First-principles data

[r2SCAN+rVV10] SnYTe3 in C2/m, monoclinic: maximum ρλ over the transport axes = 743 ×10⁻¹⁶ Ω m²
[r2SCAN+rVV10] TeCl4 in C2/c: electron occupation of the 5s subshell per tellurium atom = 1.9, Te 5s-band center vs. VBM (occupied states) = -10.67 eV, electron occupation of the 5p subshell per tellurium atom = 2.6, electron occupation of the 3p subshell per chlorine atom = 5.3, Cl 3p-band center vs. VBM (occupied states) = -1.97 eV
[r2SCAN+rVV10] NpLa3K4Se8 in R-3m, rhombohedral: m_n* parallel to the (001) plane = 0.61 m_0, conduction-band effective mass along c = 0.82 m_0
[r²SCAN] Ta4NiP in I422: density of states at the Fermi level with spin-orbit coupling = 0.52 per eV per atom, SOC-corrected cohesive energy = 6.97 eV atom⁻¹
[r²SCAN] Nb12P7 in P-6, hexagonal: color coordinate L* = 80, a* value = 2, CIELAB b* (+ yellow, − blue) = 1, chroma C* = 2
[r²SCAN] Fe5Ba2Ge4 in P-1, triclinic: E_f = -0.23 eV atom⁻¹
[r²SCAN] L10 IrTa: second-order elastic constant C11 = 474 GPa, second-order elastic constant C12 = 179 GPa, second-order elastic constant C13 = 214 GPa, second-order elastic constant C33 = 508 GPa, second-order elastic constant C44 = 143 GPa, second-order elastic constant C66 = 55.0 GPa
[r²SCAN] Al6Co5Fe in Cmmm, orthorhombic: electron occupation of the 3d subshell per iron atom = 7.2, occupied Fe 3d band center relative to the Fermi level = -1.42 eV, electron occupation of the 3d subshell per cobalt atom = 8.1, occupied Co 3d band center relative to the Fermi level = -1.89 eV, electron occupation of the 3p subshell per aluminum atom = 2.3, occupied Al 3p band center relative to the Fermi level = -4.30 eV